r2SCAN run on K3CdB5O10 in P21/c finished: hole mass (normal to the ab plane) = 7.3 m_e, hole mass (along a) = 16 m_e, hole mass (along b) = 35 m_e
r2SCAN run on Na(N2H4)2(BH4) in Cc finished: hole mass (at 2° from the normal to the bc plane) = 9.5 m_e, hole mass (at 2° from c) = 10 m_e, hole mass (along b) = 14 m_e
r²SCAN+U+rVV10 run on InTiSn2Cl8 in P-1 finished: hole mass (at 25° from [11−1]) = 2.5 m_e, hole mass (at 12° from [011]) = 4.9 m_e, hole mass (at 19° from [1−11]) = 8.6 m_e
r²SCAN+U+rVV10 run on Rb2LiCrI6 in C2/m finished: hole mass (along b) = 0.71 m_e, hole mass (at 3° from [10−1]) = 0.94 m_e, hole mass (at 28° from the normal to the ab plane) = 3.6 m_e